rev-vdW-DF2 run on Ru(CO)5/RuAl(100) (Al termination, CO precoverage 6.2 nm⁻²), periodic surface cell of 1.61 square nanometres finished: minimum bond length from adsorbed-species ruthenium to surface aluminum = 2.70 Å, minimum bond length from adsorbed-species carbon to surface ruthenium = 2.06 Å, minimum bond length from adsorbed-species carbon to surface aluminum = 2.22 Å, minimum bond length from adsorbed-species oxygen to surface aluminum = 1.97 Å, longest Ru-C bond length in the adsorbate = 2.09 Å, longest C-O bond length in the adsorbate = 1.43 Å
r2SCAN+rVV10 run on glassy TiSi2O6, reaction Ti-O + NH3 → Ti-NH2 + H-O of one molecule with one Ti-O bond, TS for attack on Ti at one typical site: 1.93 Å bond, Ti with 5 O neighbors, leaving O with 3 Ti neighbors, angles to the bond 92° and 128° (remark: a learned potential made the glass; other bonds change too) finished: q_Bader(attacked Ti) = 2.25 e, q_Bader(leaving O) = -1.24 e, Bader effective charge of the N atom originating from the molecule = -1.37 e, transferred-H Bader charge = 0.65 e
r2SCAN ΔSCF on r2SCAN+rVV10 geometries run on amorphous Al2O3 with 7.2 F per nm², surface Al atom (bonded to 2 F and 2 O, and to N of the adsorbate; 0.8 Å below the adsorbate-free surface's top heavy atom) beside intact adsorbed SiMe2(NMe2)2, coverage 0.90 per nm² (remark: its lab check passed, but had no case like this; one small patch, and a learned potential made the glass; the surface is metastable, as it has a lower form; its calibration, in a metal, may not carry over) finished: EB(Al 2p3/2) (adsorbate-free surface E_vac = 0, calibrated to one experimental line) = 81.24 eV
HSE06 on r2SCAN geometries run on amorphous InGaZnO_x (In/Ga/Zn molar ratio 5/1/3), O atom (bonded to 2 In and 2 Zn; 2.43 Å from the defect) at interstitial H (charge +1; as a hydroxyl; nearest metals Zn at 2.4 Å, Ga at 2.4 Å, In at 2.4 Å, In at 2.5 Å and Zn at 2.6 Å) (remark: such values missed their lab check; a learned potential made the glass) finished: ¹⁷O quadrupole coupling constant (C_Q) = 5.33 MHz
RPBE on r2SCAN geometries run on hydroxylated monoclinic HfO2(001), with 7.6 bridging OH per nm², then modified (OH replaced by Cl: 0.9 per nm²), recoil ejection of HfCl from the surface, outward-normal kick to the whole HfCl group incl. shared ligands, 5 Hf-O and 1 Cl-Hf bonds to the surface, Hf 1.80 Å below the highest atom, 1.06 nm² cell, 0 K (remark: not checked against measurements) finished: unrelaxed removal energy of neutral HfCl (all atoms fixed) = 17.50 eV
HSE06-D3(BJ)//r2SCAN+rVV10 run on CuCl (110), reaction Cu* + THF(g) → Cu(THF)* at a top Cu atom (originally bonded to 3 Cl), in-plane supercell area: 1.60 nm2 (remark: not checked against measurements; the whole slab distorted, so it may not be the real surface) finished: ΔE_uptake of the ligand = -0.92 eV
RPBE//rev-vdW-DF2 run on HCHO* → HCO* + H* on EtCp-precovered Rh(111) (1.9 EtCp/nm²), periodic surface cell of 1.57 square nanometres finished: activation energy (Ea) relative to the adsorbed reactant state = 0.16 eV, Ea of the reverse step, with the products adsorbed apart as the reference = 0.71 eV
r2SCAN meta-GGA run on Mo Σ7 (321)[-111] symmetric tilt GB (bcc) containing Bi, Γ = 1/0.93 atoms/nm² (remark: only its sign was checked against measurements) finished: change in Griffith work of interfacial separation per solute atom (Rice-Wang, negative if embrittling), solute at the energetically preferred site on either fracture surface = -3.01 eV, Δ(2γ_int), solute at its most stable site on either fracture surface = -0.52 J/m²
DFT (PBEsol) run on α-cristobalite SiO2(101) slab bearing 4.9 single silanols (≡Si-OH) per square nanometer of surface, band of the Si-O stretch of OH bonded to Si (mixed with the motion of the slab's own bonds; bend of OH bonded to Si; 5 modes per cell) at the reacting site before the step O-Hf(C5H5)(OH)2* + H2O → O-Hf(OH)3* + CpH (earlier: HfCp(NMe2)3 binds at O-H and loses NMe2 as HNMe2, then H2O replaces the grafted group's NMe2 with OH, releasing HNMe2 (twice)), slab model with a cell area of 1.6 nm² (remark: not checked against measurements; rough, from few k-points) finished: IR intensity per cell summed over both in-plane directions = 590 km/mol
PBEsol on rescaled r2SCAN geometries run on Pt2Si (I4/mmm), self-supporting film (orientation (001), thickness 1.29 nm), 9 atomic layers, Si-terminated on both sides, T = 300 K, transport along [110] (remark: not checked against measurements) finished: width-normalised ballistic conductance for a chemical potential shift of -0.2 eV = 8.77 G₀/nm, width-normalised ballistic conductance for a chemical potential shift of -0.1 eV = 8.77 G₀/nm, width-normalised ballistic conductance for a chemical potential shift of +0.1 eV = 6.78 G₀/nm, width-normalised ballistic conductance for a chemical potential shift of +0.2 eV = 6.92 G₀/nm
r2SCAN+rVV10 run on bare W(110), surface W atom (bonded to H and 10 W, and to Al of the adsorbate; level with the adsorbate-free surface's top heavy atom) beside the adsorbed product of the step AlHMe2 → AlMe2* + H*, coverage 0.88 per nm² (remark: the product may have lower forms) finished: bond length d(W-H) = 2.04 Å, d_min(W–W) = 2.69 Å, maximum bond distance r_max(W–W) = 3.24 Å, r(W_surf–Al_ads) = 3.20 Å
DD-r2SCAN run on 2H-AlN, nitrogen-site vacancy paired with a hafnium-on-aluminum substitution, spin state with total moment 1 μB for defect charge +1 and 2 μB for defect charge 0 (remark: such values missed their lab check) finished: PL band width W(0 K) for electron capture by the +1 state = 0.52 eV, emission bandwidth at 0 K for hole capture by a center of charge 0 = 0.51 eV
HISS run on an O vacancy with added NH near the interface of amorphous SiO2 on amorphous InGaZnO4, 2.2 Å into the amorphous InGaZnO4 from interface 1 (remark: one site in one model; a metastable level in HSE06; the passivant doesn't stay bonded at the defect; the defect moves or rebonds away from this site; includes a wider rearrangement of the stack; the same calculation in HSE06 missed its lab check) finished: thermodynamic charge-state transition energy (+3/+2) measured from the valence band top of amorphous InGaZnO4 = 1.97 eV
RPBE on rescaled rev-vdW-DF2 geometries run on in-diffusion of B at Si/Ti-terminated C54-TiSi2(131), a < b < c convention, 1.4 B nm⁻², incorporation from the most stable surface site into the most stable subsurface site at depth ≤ 2.15 Å (remark: not checked against measurements; a lower minimum on the outer side makes the barrier from there higher; the saddle leads to a state with a displaced host atom) finished: effective barrier for the overall process, ZPE not included = 0.42 eV
HISS run on a Ga dangling bond (backed by three N) near the interface of SiO2 on the polar faces of GaN, 0.7 Å into the GaN from interface 1, the Ga face, (0001), of GaN against SiO2, total charge 0, reaction: Ga• + HCl → Ga-Cl + H (remark: one path at one site in one model; the released atom ends up bonded, not free; an end point may not be fully relaxed; the path dips below its start; not checked against measurements) finished: initial-state energy on the reaction path, measured from the bare neutral dangling bond and isolated HCl = 0.70 eV
PW6B95-D3(BJ)//ωB97X-D3(BJ) run on reactant complex of the gas-phase protolysis Ru(EtCp)(dmpd) + HCOOH → Ru(HCOO)(dmpd) + EtCpH, singlet; EtCpH: 1-ethylcyclopentadiene, dmpd: 2,4-dimethylpentadienyl (remark: not checked against measurements) finished: H − H(separated reactants) at 298 K = -39.6 kJ mol⁻¹